Calculated properties

| Compound | Method | Remark | Energy of the substitutional Hf above the most stable state of Hf there [eV] | Energy of the pair of substitutional Hf and a vacancy on Ru sites above the most stable state of Hf there [eV] |
|---|---|---|---|---|
| Hf diffusion in the Ru bulk | r2SCAN | this method missed its lab check | 0.00 | 2.51 |